When the reaction PH2C(CH3)3(g) → PHC(CH3)3* + H* (dissociative adsorption; PHC(CH3)3 goes to the Ga atom and H to the P atom) at the two atoms of one dimer (bare Ga and bare P) on clean GaP(001)-(2×4) mixed-dimer reconstruction (2.36 nm² cell) is calculated with r2SCAN+rVV10, the P-Ga distance at the transition state (a bond that the reaction forms) is 2.38 Å, the H-P distance at the transition state (a bond that the reaction forms) is 1.74 Å, the P-H distance at the transition state (a bond that the reaction breaks) is 1.71 Å and the lower bound on the transition state's imaginary frequency is 876 cm-1.
We ran r2SCAN+rVV10 on the reaction PH3(g) → PH2* + H* (dissociative adsorption; PH2 goes to the Ga atom and H to the Bi atom) at two bonded surface atoms (bare Ga and bare Bi) on bare GaAs(110) (1.35 nm² cell) and found that its P-Ga distance at the transition state (a bond that the reaction forms) is 2.56 Å, its H-Bi distance at the transition state (a bond that the reaction forms) is 2.14 Å, its P-H distance at the transition state (a bond that the reaction breaks) is 1.86 Å and its lower bound on the transition state's imaginary frequency is 768 cm-1.